crystal, space group, case, functional, remark, specific surface energy [J/m²], measured
chalcopyrite copper gallium sulfide (110) surface, I4̄2d, film thickness 3.8 Å, PET-OMat-S (machine-learned potential), -, 0.33, -
YPd₂Sb₂ (100) surface, P4/nmm, film thickness 8.9 Å, PBE, -, 0.58, -
Nb₄CN₂ (100) surface, I4/mmm, film thickness 4.4 Å, r2SCAN, doubtful: it includes the strain energy of another functional's geometry, 1.70, -
ordered Sc₀.₆In₀.₄N (010) surface, Immm, film thickness 4.6 Å, PET-MAD-S 1.6 (machine-learned potential), -, 1.13, -
AuAg3, P63/mmc, "(0001) surface, 7.1 Å film", LDA, doubtful: it includes the strain energy of another functional's geometry, 1.20, -
CGeSi₄ (010) surface, Imm2, film thickness 5.4 Å, PBEsol, -, 1.25, -
hexagonal lutetium oxide (0001) surface, -, film thickness 11.5 Å, revPBE+D3, doubtful: it includes the strain energy of another functional's geometry, 1.07, -
ordered AlP₀.₅As₀.₅ (112̄0) surface, R3m, film thickness 5.9 Å, LDA, doubtful: it includes the strain energy of another functional's geometry, 1.03, -
AgBiPI (112̄0) surface, R3m, film thickness 8.1 Å, r2SCAN, doubtful: it includes the strain energy of another functional's geometry, 0.15, -
Ru2PAs, Pmn21, "(100) surface, 9.6 Å film", PET-MAD-S 1.6 (machine-learned potential), -, 1.53, -
ordered In₀.₅Al₀.₅N (010) surface, Cm, film thickness 5.0 Å, PET-OMat-S (machine-learned potential), -, 1.62, -
C49 hafnium disilicide (001) surface, -, film thickness 9.1 Å, PBE, -, 1.49, -
high-temperature clinoenstatite (magnesium metasilicate), -, "(001) face, film thickness 9.8 Å", PBE+D3, doubtful: it includes the strain energy of another functional's geometry, 1.38, -
BiCuSeO (100) surface, P4/nmm, film thickness 7.9 Å, PBEsol, doubtful: it includes the strain energy of another functional's geometry, 0.48, -
titanium dioxide(B), C2/m, "(001) face, film thickness 12.5 Å", LDA, doubtful: it includes the strain energy of another functional's geometry, 0.87, "TiO2 (rutile, P42/mnm): mean surface energy 2.2 J/m² (anhydrous surface)"
RbLaCl₄ (112̄0) surface, R3̄m, film thickness 7.6 Å, PBE+D3(BJ), -, 0.34, -